Computed values

The (10-11) surface of Bi3ScS6 (R-3, #148) was studied in r2SCAN+rVV10, where its surface formation energy equals 0.5 J m⁻².